cubic ruthenium aluminide (Pm3̄m, #221), unsupported 0.63-nm-thick nanosheet with (110) faces, made, 3 layers of atoms, upper face decorated with ordered chlorine adatoms at an areal density of 7.9 nm⁻² | PBEsol on rescaled r²SCAN geometries (remark: not checked against measurements; the adsorbed atoms are so close that they probably repel and overlap) | energy of adsorption per chlorine atom from 1/2 Cl₂, negative when bound, neglecting zero-point vibrations: -2.00 eV
tetragonal niobium arsenide (I4₁md, #109), unsupported 0.59-nm-thick nanosheet with (001) faces, made, asymmetric slab of 4 atomic layers, ordered Cl adlayer (8.3 atoms/nm²) on the Nb-terminated top surface | PBEsol on rescaled r²SCAN geometries (remark: not checked against measurements) | energy of adsorption per chlorine atom from 1/2 Cl₂, negative when bound, neglecting zero-point vibrations: -3.35 eV
hexagonal ruthenium metal (P6₃/mmc, #194), unsupported 0.64-nm-thick nanosheet with (0001) faces, made, 3 layers of atoms, upper face decorated with ordered chlorine adatoms at an areal density of 7.9 nm⁻² | PBEsol on rescaled r²SCAN geometries (remark: not checked against measurements; the adsorbed atoms are so close that they probably repel and overlap) | energy of adsorption per chlorine atom from 1/2 Cl₂, negative when bound, neglecting zero-point vibrations: -1.77 eV
cubic cobalt disilicide (Fm3̄m, #225), unsupported 0.75-nm-thick nanosheet with (110) faces, made, 4 layers of atoms, upper face decorated with ordered chlorine adatoms at an areal density of 5 nm⁻² | PBEsol on rescaled r²SCAN geometries (remark: not checked against measurements) | energy of adsorption per chlorine atom from 1/2 Cl₂, negative when bound, neglecting zero-point vibrations: -1.90 eV